Compound	Case	Theory	Remark	Initial-state O 1s binding-energy shift (relative to its element's mean in the defect-free film) [eV]	Initial-state O 1s binding-energy shift (relative to the same atom without the defect) [eV]
amorphous InGaZnO4 of low density (4.75 g/cm³)	O atom (bonded to 1 In, 1 Ga and 1 Zn; 2.65 Å from the defect) at interstitial H (charge -1; as H on metal; nearest metals Ga at 1.6 Å, Zn at 2.4 Å, Ga at 3.3 Å, Zn at 3.4 Å and Zn at 3.5 Å)	r²SCAN	not checked against measurements; a learned potential made the glass; usually not the lowest form at this charge; without the cell's charged background, about 0.2 eV higher per unit of positive charge; with the core hole its sign may differ	-0.37	-0.03